First-principles data

TASK gives cubic Ir2Ba(001) (space group No. 212) (film thickness 5.0 Å) an ionization energy of 2.63 eV.

SG4 predicts that tetragonal ZnLiFrPo2(100) (space group No. 119) (film thickness 9.1 Å) has an ionization energy of 4.07 eV.

LDA gives tetragonal GeSi3(100) (space group No. 115) (9.7 Å film with H-terminated surfaces) an ionization energy of 4.49 eV.

PBEsol predicts that the (11-20) surface of InNiO3 (space group R3c) (5.2 Å film) has an ionization energy of 6.02 eV.

r2SCAN gives rhombohedral ZnCaSbH(11-20) (space group No. 166) (film thickness 8.6 Å) an ionization energy of 4.49 eV.

WC predicts that rhombohedral GaCdSbTe(11-20) (space group No. 160) (film thickness 8.8 Å) has an ionization energy of 4.97 eV.

HISS predicts that monoclinic ZnLiNaSe2(010) (space group No. 12) (film thickness 8.1 Å) has an ionization energy of 5.71 eV.

LDA gives monoclinic IrCuS2(100) (space group No. 12) (film thickness 5.8 Å) (remark: doubtful: the cells may differ in a second way, such as a distortion that only some of them made, so their differences needn't come from the stated change) an ionization energy of 4.50 eV.